Calculated properties

crystal & case & functional & remark & In 1s XPS binding energy shift (initial-state approximation) referenced to the mean of all In sites in the defect-free film [eV] & initial-state ΔBE(In 1s) vs. the same atom without the defect [eV] \\
\hline
amorphous In-Ga mixed oxide with a molar In-to-Ga ratio of 1:2 & In atom (with a share of the trapped electrons; neighbours O at 2.15, 2.21, 2.28 and 2.63 Å; nearest metal In at 2.77 Å; 3.51 Å from the defect) at interstitial H (charge -1; as a hydroxyl; nearest metals Ga at 2.4 Å, Ga at 2.4 Å, Ga at 2.5 Å, Ga at 2.7 Å and In at 2.9 Å) & r2SCAN & not checked against measurements; a learned potential made the glass; metals trap two of the electrons, and in HSE06 such forms are almost never as stable as charge +1; includes a lasting rearrangement of the glass; without the cell's charged background, about 0.2 eV higher per unit of positive charge; with the core hole its sign may differ & 0.25 & 0.18 \\
amorphous indium gallium zinc oxide with an atomic ratio of In:Ga:Zn = 1:3:2 & In atom (bonded to 6 O; 3.80 Å from the defect) at an O vacancy (charge +2; the missing O was bonded to 1 In, 2 Ga and 1 Zn; nearest metals In at 2.0 Å, Ga at 2.3 Å, Zn at 2.4 Å, Ga at 2.4 Å and In at 2.7 Å) & r2SCAN & not checked against measurements; a learned potential made the glass; includes a lasting rearrangement of the glass; without the cell's charged background, about 0.2 eV higher per unit of positive charge; with the core hole its sign may differ & 0.07 & 0.20 \\
amorphous indium gallium zinc oxide with an atomic ratio of In:Ga:Zn = 1:4:1 & In atom (bonded to 5 O; 3.61 Å from the defect) at an O vacancy holding one H (charge +1; as H on metal; the missing O was bonded to 2 Ga; nearest metals Ga at 1.8 Å, Ga at 2.4 Å, Zn at 2.7 Å, Ga at 2.9 Å and Zn at 3.0 Å) & r2SCAN & not checked against measurements; a learned potential made the glass; without the cell's charged background, about 0.2 eV higher per unit of positive charge; with the core hole its sign may differ & -0.37 & 0.08 \\
amorphous In-Ga mixed oxide with a molar In-to-Ga ratio of 2:1 & In atom (with a share of the trapped electrons; neighbours O at 2.19, 2.22, 2.26, 2.29 and 2.64 Å; nearest metal Ga at 2.66 Å; 1.75 Å from the defect) at an O vacancy (charge 0; the missing O was bonded to 1 In and 2 Ga; nearest metals In at 1.8 Å, Ga at 1.8 Å, Ga at 2.7 Å, Ga at 3.0 Å and In at 3.6 Å) & r2SCAN & not checked against measurements; a learned potential made the glass; the structure isn't a minimum in HSE06; it may ionize in a larger cell; with the core hole its sign may differ & 0.24 & 0.18 \\
amorphous indium gallium zinc oxide with an atomic ratio of In:Ga:Zn = 1:1:2 & In atom (bonded to 5 O; to 6 O without the defect; 3.34 Å from the defect) at an O vacancy holding two H (charge 0; as two H on metals; the missing O was bonded to 1 In, 1 Ga and 2 Zn; nearest metals In at 2.1 Å, Zn at 2.1 Å, Zn at 2.1 Å, Ga at 2.5 Å and Zn at 3.4 Å) & r2SCAN & not checked against measurements; a learned potential made the glass; with the core hole its sign may differ & 0.00 & 0.11 \\
amorphous indium gallium zinc oxide with an atomic ratio of In:Ga:Zn = 3:2:1 & In atom (bonded to 6 O; 3.65 Å from the defect) at interstitial H (charge -1; as a hydroxyl; nearest metals Ga at 2.4 Å, In at 2.8 Å, Zn at 2.9 Å, Zn at 3.0 Å and Ga at 3.6 Å) & r2SCAN & not checked against measurements; a learned potential made the glass; it may ionize in a larger cell; metals trap two of the electrons, and in HSE06 such forms are almost never as stable as charge +1; includes a lasting rearrangement of the glass; without the cell's charged background, about 0.2 eV higher per unit of positive charge; with the core hole its sign may differ & 0.16 & 0.19 \\
amorphous In-Ga-Zn oxide (In:Ga:Zn = 5:1:6) & In atom (bonded to 5 O; to 6 O without the defect; 2.62 Å from the defect) at interstitial H (charge -1; as a hydroxyl; nearest metals In at 2.6 Å, In at 2.6 Å, In at 2.6 Å, Ga at 2.7 Å and Zn at 2.9 Å) & r2SCAN & not checked against measurements; a learned potential made the glass; it may ionize in a larger cell; metals trap two of the electrons, and in HSE06 such forms are almost never as stable as charge +1; includes a lasting rearrangement of the glass; without the cell's charged background, about 0.2 eV higher per unit of positive charge; with the core hole its sign may differ & -0.24 & 0.32 \\
amorphous InGaZnO4 & In atom (bonded to 5 O and 1 H; to 6 O without the defect; 1.83 Å from the defect) at an O vacancy holding one H (charge -1; as H on metal; the missing O was bonded to 3 In and 1 Zn; nearest metals In at 2.1 Å, In at 2.1 Å, In at 2.4 Å, Zn at 2.4 Å and Zn at 3.0 Å) & r2SCAN & not checked against measurements; a learned potential made the glass; it may ionize in a larger cell; metals trap two of the electrons, and in HSE06 such forms are almost never as stable as charge +1; without the cell's charged background, about 0.2 eV higher per unit of positive charge; with the core hole its sign may differ & -0.02 & 0.07 \\
amorphous indium gallium zinc oxide with an atomic ratio of In:Ga:Zn = 2:1:1 & In atom (bonded to 7 O; 3.69 Å from the defect) at an O vacancy (charge 0; the missing O was bonded to 1 In and 2 Ga; nearest metals Ga at 1.1 Å, Ga at 1.7 Å, In at 2.6 Å, In at 3.0 Å and Zn at 3.3 Å) & r2SCAN & not checked against measurements; a learned potential made the glass; with the core hole its sign may differ & 0.13 & -0.01 \\
amorphous In-Zn mixed oxide with a molar In-to-Zn ratio of 1:1 & In atom (bonded to 5 O; 3.18 Å from the defect) at interstitial H (charge -1; as a hydroxyl; nearest metals In at 2.5 Å, In at 2.7 Å, In at 2.8 Å, In at 2.8 Å and In at 3.1 Å) & r2SCAN & not checked against measurements; a learned potential made the glass; it may ionize in a larger cell; metals trap two of the electrons, and in HSE06 such forms are almost never as stable as charge +1; without the cell's charged background, about 0.2 eV higher per unit of positive charge; with the core hole its sign may differ & -0.06 & 0.07 \\
amorphous indium gallium zinc oxide with an atomic ratio of In:Ga:Zn = 1:3:6 & In atom (bonded to 5 O; to 6 O without the defect; 2.46 Å from the defect) at an O vacancy holding one H (charge +1; as H on metal; the missing O was bonded to 3 In and 1 Zn; nearest metals In at 2.2 Å, In at 2.5 Å, Zn at 2.5 Å, In at 2.5 Å and In at 3.0 Å) & r2SCAN & not checked against measurements; a learned potential made the glass; without the cell's charged background, about 0.2 eV higher per unit of positive charge; with the core hole its sign may differ & 0.12 & 0.39 \\
amorphous In-Zn oxide (In:Zn = 5:1) & In atom (bonded to 5 O; 2.86 Å from the defect) at an O vacancy (charge +2; the missing O was bonded to 2 In and 1 Zn; nearest metals Zn at 2.3 Å, In at 2.5 Å, In at 2.9 Å, Zn at 3.2 Å and In at 3.2 Å) & r2SCAN & not checked against measurements; a learned potential made the glass; without the cell's charged background, about 0.2 eV higher per unit of positive charge; with the core hole its sign may differ & 0.15 & 0.27 \\